DFT results

Calculations on Ni4CdP3 (nickel cadmium phosphide) (Imm2) with r²SCAN yield a net magnetic moment μ of 0.00 Bohr magnetons per atom.
With GGA-PBE, we obtain for Hf2IrGe (P21/m) a net magnetic moment μ of 0.00 Bohr magnetons per atom.
With r²SCAN+rVV10, we obtain for Y2BiO3Br3 (P4/nmm) a net magnetic moment μ of 0.00 Bohr magnetons per atom.
With r²SCAN, we obtain for GdPtAg (Pnma) (remark: the magnetic order is undecided) a net magnetic moment μ of 0.00 Bohr magnetons per atom.
With HSEsol, we obtain for Na2GaAlTe4 (I-42m) a net magnetic moment μ of 0.00 Bohr magnetons per atom.
With r²SCAN+rVV10, we obtain for RbZn2AlAs3 (rubidium zinc aluminum arsenide) (P4_2/mmc) a net magnetic moment μ of 0.00 Bohr magnetons per atom.
With GGA-PBE, we obtain for GdPd2Cd6 intermetallic (R-3) a net magnetic moment μ of 0.80 Bohr magnetons per atom.
With GGA-PBE, we obtain for ordered Hf0.5Zr0.5Cl4 (Pma2) a net magnetic moment μ of 0.00 Bohr magnetons per atom.
Calculations on ordered Cs0.5Li0.5BiS2 (Cmcm) with GGA-PBE yield a net magnetic moment μ of 0.00 Bohr magnetons per atom.
Calculations on Sc2Zr3AgSb3 (scandium zirconium silver antimonide) (P6_3/mcm) with GGA-PBE yield a net magnetic moment μ of 0.00 Bohr magnetons per atom.
With r²SCAN+rVV10, we obtain for AgAuSe3 (silver gold selenide) (P2_1/m) a net magnetic moment μ of 0.00 Bohr magnetons per atom.
With r²SCAN+U, we obtain for Na3NiFe5F18 (sodium nickel iron fluoride) (P321) (remark: the magnetic order is undecided) a net magnetic moment μ of 0.19 Bohr magnetons per atom.